{"formula": "GaN(0001) with adsorbed H", "case": "reaction SiH2(g) + H* → SiH3* (insertion in a surface bond) at a surface Ga atom, H on three top atoms in four, 1.05 nm² cell", "xc": "r2SCAN+rVV10", "Bader charge on the reacting Ga atom in the transition state [e]": 1.56, "Bader charge on the reacting H atom in the transition state [e]": -0.66, "Bader charge on the reacting Si atom in the transition state [e]": 1.44}